With optB88-vdW, we obtain for Ruddlesden–Popper Sr3Ti2O7 [I4/mmm] (-2.4% uniaxial strain parallel to [110]) a mh* (harmonic average over directions) of 1.451 m_0. Calculations on ordered W0.75Mo0.25S2 [P-6m2] ((0001) plane strained biaxially by -1.5%) with GFN1-xTB (tight binding) yield a mean atomic volume of 16.7 A^3/atom. Calculations on ordered Ge0.25Si0.75O2 [C2/m] ((100) plane strained biaxially by -1%) with HSE06@PBE yield a computed minimum direct band gap of 6.134 eV. Calculations on CaFe2S4 [I4_1/amd] (pressurized to 6 GPa) with GGA-PBE yield a lattice constant a of 6.270 angstrom, a c of 11.65 angstrom, a calculated density of 4.061 g/cc, a mean NN distance of 2.342 angstrom, a minimum first-shell coordination distance d_min of S of 2.300 angstrom and a longest S bond length in the first coordination shell of 2.302 angstrom. Calculations on MoTiS4 [P-4m2] with r2SCAN meta-GGA yield a N(E) within ~0.2 eV of EF of 0.180 states/eV per atom, a near-EF spin polarization of 92.87 % and a maximum local spin moment of 1.576 μ_B. With GGA-PBE, we obtain for BaFeCu9As4 [C2/m] a magnetic moment per atom of 0.19 Bohr magnetons per atom. Calculations on ordered Ta0.5Nb0.5P [P3m1] with rSCAN (remark: doubtful: it includes the strain energy of another functional's geometry) yield an enthalpy of formation of -0.21 eV per atom. Calculations on PbGe5C2 [P3m1] with rev-vdW-DF2 yield a calculated density of 6.525 g/cc, a mean NN distance of 2.205 angstrom, a lattice constant a of 3.537 angstrom, a c of 27.92 angstrom and an average distance from the Pb site to its first coordination shell of 2.394 angstrom.